DFT results

According to r²SCAN, TaVMn (No. 38) has a volume of 14 Å³ per atom. According to r2SCAN+rVV10, Be₃CrO₅H (No. 164) has a volume of 7 Å³ per atom. According to r2SCAN+U fit to orders, CoMn₂TeO₆ (No. 146) (transition: Curie) has a Curie-Weiss temperature by the fit to orders of -151 K. According to r²SCAN, MnCo₄P (No. 31) has a formation energy of -0.2 eV per atom. At the GGA-PBE level, GdZn2 (Imma) shows a formation energy of -0.4 eV per atom. According to r2SCAN+rVV10, TiSBr (P3m1) has a formation energy of -1.5 eV per atom. According to r2SCAN+U+rVV10, delafossite silver chromite has a largest atomic moment of 2.42 μB, a magnetisation of 0.00 T and a lead of parallel spins over the best other order of -6 meV per magnetic atom. According to r2SCAN+rVV10, CuTeSeBr (P212121) has a net magnetic moment of 0.0 μB per atom.